{"formula": "CuAgGa4As2Te4", "sg": "C222", "xc": "DFT-HSE06", "remark": "doubtful: it includes the strain energy of another functional's geometry", "energy of mixing from CuGa2AsTe2 and AgGa2AsTe2 in the I-4m2 structure [meV/atom]": 6.455}